First-principles data

La₃As₂S in Immm was studied in SevenNet-0 (machine-learned potential), where its cell volume per atom equals 28.1 A^3/atom.
Within PBEsol+DMFT, MoW₂Mn₆Pt₃ in C2/m is found to have a max. long-lived d moment (PM state) of 1.099 Bohr magnetons, a largest unscreened (instantaneous) d-shell local moment of 2.279 Bohr magnetons and a mass enhancement m*/m of 2.334.